Simulation summary

We ran LDA on monoclinic K2Ge2Se5 (space group C2/c) and found that its mean distance from the Ge site to its 5 nearest neighbours is 2.590 Å.
We ran r2SCAN on monoclinic HfZrGe2O8 (space group Pm) and found that its mean distance from the Ge site to its 5 nearest neighbours is 1.844 Å.